At the DD-PBE0 on HSE06 geometries level, the (La_Hf + F_O) complex in ferroelectric orthorhombic HfO₂ (charge +1, spin 1/2, on the O site with 3 Hf at a mean 2.10 Å, about C1 symmetry, nucleus: Hf with 7 O at 2.03 to 2.26 Å, 4.01 Å from the atom with the most spin) (remark: a lower, rearranged state exists; the electron may be partly the host's own) shows a net unpaired spin inside the atomic Voronoi polyhedron of 0.008 electrons.